DFT results

hybrid DFT (HSE06) predicts that beta-zirconium monosilicide(100) (Cmcm, orthorhombic) (film 5.6 angstroms in thickness) has a work function of 3.89 eV.